Computed values

Within transition-state theory on RPBE with r2SCAN+rVV10's prefactor, a lone Fe adatom at a square-microfaceted A step on Cu(111) (remark: the same calculation in r2SCAN+rVV10 missed its lab check on barriers; the prefactor is assumed, and may be tenfold off) is found to have a Γex per path for step descent at 25 °C of 3.4e+07 s⁻¹, a Γex per path for step descent at 100 °C of 3.2e+08 s⁻¹, a Γex per path for step descent at 250 °C of 4e+09 s⁻¹ and a Γex per path for step descent at 400 °C of 1.6e+10 s⁻¹.
Within transition-state theory on RPBE with PBEsol's prefactor, a single Ni adatom at an A step (with a square microfacet) of Rh(111) (remark: the same calculation in r2SCAN+rVV10 missed its lab check on barriers; the prefactor is assumed, and may be tenfold off) is found to have a Γex per path for step descent at 25 °C of 860 s⁻¹, a Γex per path for step descent at 100 °C of 69000 s⁻¹, a Γex per path for step descent at 250 °C of 1e+07 s⁻¹ and a Γex per path for step descent at 400 °C of 1.6e+08 s⁻¹.
a single Mo adatom at a close-packed step of Ag(100) was studied in transition-state theory on RPBE with r2SCAN+rVV10's prefactor (remark: the same calculation in r2SCAN+rVV10 missed its lab check on barriers; the adatom is metastable, as it's lower once it enters or rearranges the surface; the prefactor is assumed, and may be tenfold off), where its Γex per path for step descent at 25 °C equals 2.1e+07 s⁻¹, its Γex per path for step descent at 100 °C equals 2.2e+08 s⁻¹, its Γex per path for step descent at 250 °C equals 3.3e+09 s⁻¹ and its Γex per path for step descent at 400 °C equals 1.5e+10 s⁻¹.